r2SCAN+rVV10 predicts that a shorted capacitor of wurtzite ZnO (0001) between Ta-ended TaC(111) electrodes (8 cation planes thick, rock-salt TaC strained to fit the film, single domain) (remark: not checked against measurements; an interface reacted; sensitive to the k-mesh; carriers spilled into the film in r2SCAN+rVV10, so barriers and fields reflect a pinned band edge, not the interface) has an electric displacement field at the center of the film of 90.6 μC/cm2.